According to r²SCAN on r²SCAN+rVV10 geometries, a polar o-phase (Pca21) HfO2 (011) film with 8 layers of metal ions and vacuum on both sides (polar axis c, with 1 × (O replaced by NH) on each face per 37 Å² cell) (remark: not checked against measurements) has a parent bulk phase energy with the monoclinic (P21/c) bulk set to zero of 61.7 meV per cation.